First-principles data

CsKLiBi intermetallic in R3m; r²SCAN+rVV10; conduction-band effective mass parallel to the ab plane 0.12 m_e; effective electron mass in the c direction 0.19 m_e
LaCu2Ga intermetallic in R-3m; DFT (r2SCAN); PDOS(EF) of lanthanum 5d orbitals per eV per atom of La 1.34; PDOS(EF) of lanthanum 4f orbitals per eV per atom of La 0.093; PDOS(EF) of copper 3d orbitals per eV per atom of Cu 0.12; PDOS(EF) of gallium 4s orbitals per eV per atom of Ga 0.035; PDOS(EF) of gallium 4p orbitals per eV per atom of Ga 0.69
PdPt3 intermetallic in Cmmm; DFT (r2SCAN); resistivity–mean free path product along the worst axis 4.80 ×10⁻¹⁶ Ω m²; transport spin polarisation -6 %
TaMn4Pt intermetallic in F-43m; DFT (r2SCAN); largest spin magnetic moment in an atom-centered sphere 2.81 Bohr magnetons; energy of the most stable non-altermagnetic spin configuration with respect to the most stable altermagnetic one -40 meV per magnetic atom
Cs2TeF6 in P-3m1; hybrid DFT (HSE06); calculated E_gap 5.12 eV
zinc vanadium oxide ZnV3O8 in P21/m; r²SCAN+U shifted to the HSE06 gap; calculated absorption onset energy minus bandgap 0.01 eV; direct-transition absorption onset at α = 10 × 10⁴ cm⁻¹ 2.86 eV; α at 589 nm (direct transitions only) 0.00 per μm; limiting efficiency of a 0.5-micrometre-thick solar cell based on the direct absorption spectrum 19.5 %
lanthanum telluride La5Te7 in C2/m; r²SCAN+rVV10; C11 66.7 GPa; C12 37.3 GPa; C13 37.9 GPa; C22 82.1 GPa; C23 31.1 GPa; C33 72.5 GPa
D022 vanadium trialuminide; DFT (r2SCAN); Im ε_inter at ħω = 3 eV 23; Im ε_inter at ħω = 5 eV 22
Sc2InAl2 intermetallic in P4/mbm; DFT (r2SCAN); Im ε_inter at ħω = 3 eV 16; Im ε_inter at ħω = 5 eV 10
strontium chromium nitride Sr3CrN4 in Pnma; DFT (r2SCAN); mean Bader effective charge QB of Sr 1.48 e; mean Bader effective charge QB of Cr 1.73 e; mean Bader effective charge QB of N -1.54 e
vanadium ruthenium arsenide VRuAs in P-62m; DFT (r2SCAN); shortest Ru–As distance 2.42 Å; shortest V–As distance 2.61 Å
AuNb2Se4 in P3m1; r²SCAN+rVV10; DOS at EF with SOC 0.48 per eV per atom
lanthanum zinc nitride La7Zn3N2 in Cmmm; DFT (r2SCAN); Im ε_inter at ħω = 3 eV 6.3; Im ε_inter at ħω = 5 eV 7.4
Ta6NbMo2 in C2/m; DFT (r2SCAN); Ta 5d electron count per atom (filled states) 4.0; mean energy of the filled tantalum 5d states measured from the Fermi level -1.92 eV; Nb 4d electron count per atom (filled states) 4.2; mean energy of the filled niobium 4d states measured from the Fermi level -1.92 eV; Mo 4d electron count per atom (filled states) 5.4; mean energy of the filled molybdenum 4d states measured from the Fermi level -2.00 eV
gadolinium niobium oxide Gd3NbO7 in P-1; DFT (r2SCAN); C24 4.1 GPa; C25 -3.7 GPa; C26 19.0 GPa; C34 21.5 GPa; C35 -11.6 GPa; C36 8.9 GPa
gadolinium rhodium silicide GdRhSi3 in I4mm; DFT (r2SCAN); magnetization M 0.00 Bohr magnetons per atom
SnSbSe3 in P21/m; r²SCAN+rVV10; mean Bader effective charge QB of Sn 1.07 e; mean Bader effective charge QB of Sb 0.97 e; mean Bader effective charge QB of Se -0.68 e
CrMn2Ru intermetallic in Fm-3m; DFT (r2SCAN); bare Drude plasma energy 2.60 eV; position of the lowest plasmon resonance 13.86 eV; solar absorptance at zero transmittance 45 %; daylight transmittance of a 10 nm film 26 %; average interband ε₂ between 800 and 2500 nm 32
copper indium telluride Cu3InTe4 in P-4m2; r²SCAN+rVV10; bare Drude plasma energy 3.05 eV; minimum principal-axis bare plasma energy ħω_p,min 1.99 eV; position of the lowest plasmon resonance 14.85 eV; solar absorptance at zero transmittance 60 %; daylight transmittance of a 10 nm film 63 %; width of the photon-energy range with hyperbolic dispersion 0.00 eV
Nb4CoNi in P4/mcc; DFT (r2SCAN); Im ε_inter at ħω = 0.5 eV 109; Im ε_inter at ħω = 0.75 eV 78; Im ε_inter at ħω = 1 eV 62; Im ε_inter at ħω = 1.25 eV 49; Im ε_inter at ħω = 1.5 eV 40; Im ε_inter at ħω = 2 eV 30
cesium vanadium molybdenum oxide CsVMo2O8 in P-3m1; r²SCAN+U; Bader volume averaged over Cs sites 35.5 Å3; Bader volume averaged over V sites 7.8 Å3; Bader volume averaged over Mo sites 11.6 Å3; Bader volume averaged over O sites 18.0 Å3
rhodium zinc germanide Rh5Zn4Ge in P4/mmm; DFT (r2SCAN); bare Drude plasma energy 5.21 eV; minimum principal-axis bare plasma energy ħω_p,min 3.83 eV; position of the lowest plasmon resonance 19.30 eV; −ε1/ε2 at 633 nm 0.11; solar absorptance at zero transmittance 40 %; daylight transmittance of a 10 nm film 29 %
rubidium sodium plutonium iodide RbNa2PuI6 in R3; r²SCAN+rVV10; spacing between the uppermost valence band and the next one of like spin 0.15 eV; energy distance to the opposite-spin VBM 0.91 eV
calcium vanadium oxide CaVO2 in R-3m; GW (G0W0@r²SCAN); calculated E_gap 2.87 eV
Pd2CuAu intermetallic in P4/mmm; hybrid DFT (HSE06); calculated E_gap 0.00 eV
YAg2 intermetallic in I4/mmm; DFT (r2SCAN); shear modulus 32.1 GPa; elastic modulus 85.1 GPa; Poisson's ratio (μ) 0.33; density 7.94 g/cm3; B 82.1 GPa; A^U 1.1
germanium disulfide (GeS2) in Ibam; r²SCAN+rVV10; density 2.94 g/cm3 [expt.: GeS2 (phase not stated): density 3.01 g/cm³]
tungsten molybdenum nickel boride W2MoNiB3 in Cmcm; DFT (r2SCAN); C11 567 GPa; C12 246 GPa; C13 219 GPa; C22 593 GPa; C23 179 GPa; C33 626 GPa
Y2AgZnAs2O2 in P-4m2; DFT (r2SCAN); Re εr at 633 nm wavelength 3.2; imaginary part of the dielectric constant at a wavelength of 633 nm 1.6
Tl5Se2Br in I4/mcm; r²SCAN+rVV10; hole effective mass mh* in the (001) plane 0.38 m_e; c-axis hole mass mh,c 0.16 m_e
ZrSeI in Pmmn; r²SCAN+rVV10; shortest Zr–Se distance 2.66 Å; shortest Zr–I distance 2.95 Å
V6O7F5 in C2; r²SCAN+U; plasma frequency ωp 0.29 eV; root-mean-square Fermi velocity 0.49 ×10⁵ m/s; ρ0 × λ 306 ×10⁻¹⁶ Ω m²; smallest intraband plasma frequency 0.22 eV; largest intraband plasma frequency 0.38 eV; product of bulk resistivity and mean free path (ρ0λ) along the optimal axis 195 ×10⁻¹⁶ Ω m²